Simulation summary

At the r²SCAN molecular dynamics level, one impact of a neutral 4 eV Xe atom on Pt(111) without adsorbates (45° off-normal incidence, aimed along a line 1.72 Å from one top-layer Pt atom and 1.99 Å from another, substrate temperature 0 K) (remark: one trajectory, not a mean) shows a maximum penetration depth of Xe below the topmost surface atom (negative if above it) of -2.10 Å, a closest-approach distance r_min of the projectile to any platinum atom of 2.32 Å and a largest kinetic energy acquired by a recoiling Pt atom of the target of 0.53 eV.

According to r²SCAN molecular dynamics, one impact of a neutral 25 eV Xe atom on monolayer MoS2 (incident along the normal, on a line that passes 1.44 Å from S at the top and 1.89 Å from S at the top, slab at 0 K) (remark: one trajectory, not a mean) has a maximum penetration depth of Xe below the topmost surface atom (negative if above it) of -0.10 Å, a closest-approach distance r_min of the projectile to any molybdenum atom of 2.56 Å, a closest-approach distance r_min of the projectile to any sulfur atom of 2.23 Å, a largest kinetic energy acquired by a recoiling S atom of the target of 1.53 eV and a largest kinetic energy acquired by a recoiling Mo atom of the target of 2.81 eV.